TaNbPd2 in #51, 1/1 SL; HSE12+SOC; calculated band gap: 0.0 eV
CsKGa2Pb2 in #99; r²SCAN; volume: 35 Å³ per atom
Ga4Se4TeS in #25, 2/2 SL; HSE06; formation energy: -0.7 eV per atom
NbRu3 in #194; LAK (remark: doubtful: it includes the strain energy of another functional's geometry); formation energy: -0.1 eV per atom
Ge2AsP in #38, 1/1 SL; r2SCAN+rVV10; density of states within about 0.4 eV of the Fermi level: 0.230 states/eV per atom
Ti2GaGe in P63/mmc; r²SCAN; density of states within about 0.4 eV of the Fermi level: 0.558 states/eV per atom
Pb5SnSe6 in #123; HSE06; calculated band gap: 0.3 eV
molybdenum in #229; LDA; bulk modulus: 290 GPa [experiment: bulk modulus = 261 GPa (293 K)]
ZrTiNb4Cd2 in P-4m2, 1 + 1 superlattice; SevenNet-l3i5 (machine-learned potential); volume: 19 Å³ per atom
ScInTe2 in #164, 1/1 SL; r²SCAN; volume: 32 Å³ per atom
W3Ge in #223; PET-MAD-S 1.6 (machine-learned potential); volume: 15 Å³ per atom
MgSe in P42/mnm; LDA (remark: doubtful: it includes the strain energy of another functional's geometry); formation energy: -1.2 eV per atom [experiment: MgSe (phase not stated): formation enthalpy = -65.2 kcal/mol, or -1.41 eV/atom (298 K)]